We ran r2SCAN meta-GGA on Heusler Ni2HfAl (Fm-3m) and found that its real part of the dielectric function at 633 nm is 6.1 and its ε″(633 nm) is 8.8.
We ran r2SCAN meta-GGA on orthorhombic TaNbRhPt (Pmmm) and found that its real part of the dielectric function at 633 nm is 0.29 and its ε″(633 nm) is 37.
We ran r2SCAN meta-GGA on monoclinic Sc3Zn2Ga4 (C2/m) and found that its real part of the dielectric function at 633 nm is 3.6 and its ε″(633 nm) is 18.
When tetragonal Sc3Pd12Zn (P4/mmm) is calculated with r2SCAN meta-GGA, the real part of the dielectric function at 633 nm is 17 and the ε″(633 nm) is 20.
We ran r2SCAN meta-GGA on monoclinic Sr2CaGe2N2 (P21/m) and found that its real part of the dielectric function at 633 nm is 8.3 and its ε″(633 nm) is 2.6.
When rhombohedral Y2CTe (R3m) is calculated with r2SCAN meta-GGA, the real part of the dielectric function at 633 nm is 9.7 and the ε″(633 nm) is 10.
When monoclinic Y6Sb2AsSe3 (C2/m) is calculated with r2SCAN+rVV10, the real part of the dielectric function at 633 nm is 4.7 and the ε″(633 nm) is 3.6.
We ran r2SCAN meta-GGA on LaCu3P2 (C2/m) and found that its real part of the dielectric function at 633 nm is 9.9 and its ε″(633 nm) is 17.
When orthorhombic Mg2Ir2Ga (Immm) is calculated with r2SCAN meta-GGA, the real part of the dielectric function at 633 nm is -3.9 and the ε″(633 nm) is 19.
We ran r2SCAN meta-GGA on cubic ZnGa3 (Pm-3m) and found that its real part of the dielectric function at 633 nm is -62 and its ε″(633 nm) is 17.
We ran r2SCAN meta-GGA on CaGa4Al (P6/mmm) and found that its real part of the dielectric function at 633 nm is -25 and its ε″(633 nm) is 35.
When Ca2MgCu2 (Immm) is calculated with r2SCAN meta-GGA, the real part of the dielectric function at 633 nm is -13 and the ε″(633 nm) is 8.2.
When hexagonal Ce2ScB6C3 (P6/mmm) is calculated with r2SCAN meta-GGA, the real part of the dielectric function at 633 nm is -1.1 and the ε″(633 nm) is 19.
When NiRu2Ir3 (C2/m) is calculated with r2SCAN meta-GGA, the real part of the dielectric function at 633 nm is -29 and the ε″(633 nm) is 41.
We ran r2SCAN meta-GGA on cubic MgTiCo2 (Fm-3m) and found that its real part of the dielectric function at 633 nm is 7.4 and its ε″(633 nm) is 22.
We ran r2SCAN meta-GGA on monoclinic ZnIn (P21/m) and found that its real part of the dielectric function at 633 nm is -35 and its ε″(633 nm) is 35.
When tetragonal Cr3AsN (I4/mcm) is calculated with r2SCAN meta-GGA, the real part of the dielectric function at 633 nm is 3.5 and the ε″(633 nm) is 19.
When La2Pd6SiB (R-3m) is calculated with r2SCAN meta-GGA, the real part of the dielectric function at 633 nm is 1.6 and the ε″(633 nm) is 16.
We ran r2SCAN meta-GGA on tetragonal FeCoGaAl (I-4m2) and found that its real part of the dielectric function at 633 nm is -0.08 and its ε″(633 nm) is 22.
We ran r2SCAN meta-GGA on monoclinic Mg3Hf2TaN6 (C2/m) and found that its real part of the dielectric function at 633 nm is 4.2 and its ε″(633 nm) is 0.41.
We ran r2SCAN meta-GGA on Mg6RhAg2 (P-3m1) and found that its real part of the dielectric function at 633 nm is -15 and its ε″(633 nm) is 22.
We ran r2SCAN+rVV10 on monoclinic Sn5Te6 (C2/m) and found that its real part of the dielectric function at 633 nm is -2.7 and its ε″(633 nm) is 38.
We ran r2SCAN meta-GGA on tetragonal Sr2Ir4ZnGe3 (P-4m2) and found that its real part of the dielectric function at 633 nm is 2.4 and its ε″(633 nm) is 19.
When Ba2Pt4AgBi3 (P-4m2) is calculated with r2SCAN+rVV10, the real part of the dielectric function at 633 nm is 2.6 and the ε″(633 nm) is 18.